(11-20) trigonal PtPdSbI surface (P3m1), 4.2 Å slab; PBEsol; workfunction: 4.5 eV
orthorhombic ordered W0.5Mo0.5Te2 (Pmn2_1), sheet, 2-layer slab; LDA; workfunction: 4.6 eV
hexagonal MoZrN2 (P-6); r2SCAN; a: 5.248 Å; unit-cell parameter c: 5.868 Å
orthorhombic BiAgOCl2 (Cmcm), sheet, 1 ML; HSE06@PBE; calculated smallest direct gap: 2.608 eV
Y2AsPO8 (I-4m2); MACE-MPA-0+D3(BJ) (machine-learned potential); elastic Debye temperature θD: 511.7 K
MoReS4, sheet; PBEsol; a: 3.086 Å; b-axis lattice constant: 5.461 Å; z_max − z_min of the atomic positions: 3.293 Å
scheelite-type zirconium silicate, neutral O vacancy defect, 24-atom supercell, referenced to the pure elements; SevenNet-l3i5+D3(BJ) (machine-learned potential); energy of formation: 6.0 eV
nickel monosilicide (NiSi), (001) film, thickness ≈ 8 Å, Al substituted for the outermost Si; PBEsol (remark: doubtful); average DOS within approximately ±0.2 eV of the Fermi level: 0.350 states/eV per atom
hexagonal SnGe2Si3C6 (P-62m); HSE06 (remark: doubtful: it includes the strain energy of another functional's geometry); mixing energy relative to GeSiC2 and SnSiC2 in the P-6m2 structure: -29.20 meV/atom
(10-10) trigonal YSc2N3 surface (P-3m1), 11.3 Å slab; PBEsol; ionization potential (IP): 3.2 eV
L11 NiCu (R-3m); PBEsol; a: 2.473 Å; unit-cell parameter c: 12.20 Å; crystallographic density Dx: 9.422 g cm⁻³; ⟨dNN⟩: 2.473 Å; smallest interatomic separation: 2.473 Å
beta-indium monoselenide; PBE+D3(BJ); a: 4.028 Å; unit-cell parameter c: 16.73 Å; crystallographic density Dx: 5.475 g cm⁻³; ⟨dNN⟩: 2.658 Å; mean layer spacing: 8.367 Å [experiment: a = 4.005, c = 16.64 Å, density 5.55 g/cm³ (hexagonal)]